First-principles data

## Sn₃PbSe₂Te₂ (I4/mmm), (001) in-plane biaxial strain of -3%
PBE+SOC results
E_strained − E_unstrained: 23.99 meV/atom
mean biaxial stress (tension positive): -4.503 GPa

## Hf5ZrN6 (P-6m2), -2.4% biaxial strain in the (11-20) plane
PBE results
remark: doubtful
E_strained − E_unstrained: 26.49 meV/atom

## VNbO₄ (I4̄m2), (001) in-plane biaxial strain of -0.5%
MACE-MPA-0 (machine-learned potential) results
E_strained − E_unstrained: 0.504 meV/atom
mean biaxial stress (tension positive): -1.237 GPa

## KLaSn₂O₆ (P4/mmm), ε_biax = +1.6% in the (100) plane, all other strains zero
PBEsol results
E_strained − E_unstrained: 7.328 meV/atom
mean biaxial stress (tension positive): 5.626 GPa

## Ca₂Cr₂O₅ (Pbam), (001) in-plane biaxial strain of -1%
PET-OMat-S (machine-learned potential) results
remark: not the ground state
E_strained − E_unstrained: 1.255 meV/atom
mean biaxial stress (tension positive): -1.691 GPa

## Sc₃InN₄ (C2/m), ε_biax = +2.25% in the (001) plane, all other strains zero
PET-OMat-S (machine-learned potential) results
E_strained − E_unstrained: 15.64 meV/atom
mean biaxial stress (tension positive): 8.902 GPa

## cubic perovskite SrTiO₃, +2.4% strain along [111], no Poisson relaxation
PBE results
E_strained − E_unstrained: 6.057 meV/atom
σ (uniaxial, tension positive): 7.121 GPa

## MoS₂, two-dimensional crystal, in-plane strain: +0.5%, biaxial
rev-vdW-DF2 results
E_strained − E_unstrained: 0.788 meV/atom
average in-plane stress (tensile positive): 0.858 N/m

## InSb-I, [111] axis strained uniaxially by +1.2%
PBE results
E_strained − E_unstrained: 0.996 meV/atom
σ (uniaxial, tension positive): 0.745 GPa

## Pb₄SSe₃ (I4/mmm), [001] axis strained uniaxially by +1.5%
GFN1-xTB (tight binding) results
E_strained − E_unstrained: 4.969 meV/atom
σ (uniaxial, tension positive): 4.071 GPa

## HfSiO₄ (I4̄m2), (001) in-plane biaxial strain of +1.5%
RPBE results
E_strained − E_unstrained: 4.339 meV/atom
mean biaxial stress (tension positive): 3.834 GPa

## Fe₂CoPd₂Ni₃ (C2/m), ε_biax = +1.6% in the (010) plane, all other strains zero
SevenNet-0 (machine-learned potential) results
E_strained − E_unstrained: 6.493 meV/atom
mean biaxial stress (tension positive): 5.173 GPa

## WMoS₂Se₂ (Pm), (001) in-plane biaxial strain of +2%
rev-vdW-DF2 results
E_strained − E_unstrained: 11.04 meV/atom
mean biaxial stress (tension positive): 4.589 GPa

## PbHfNP, two-dimensional crystal, in-plane strain: +3%, biaxial
MACE-MPA-0 (machine-learned potential) results
E_strained − E_unstrained: 17.49 meV/atom
average in-plane stress (tensile positive): 3.472 N/m

## hexagonal close-packed Rh, [0001] axis strained uniaxially by +0.5%
PET-OMAD-S (machine-learned potential) results
E_strained − E_unstrained: 0.331 meV/atom
σ (uniaxial, tension positive): 1.576 GPa

## Ge₃Si (P6̄m2), [0001] axis strained uniaxially by +1%
PBE results
E_strained − E_unstrained: 1.037 meV/atom
σ (uniaxial, tension positive): 1.453 GPa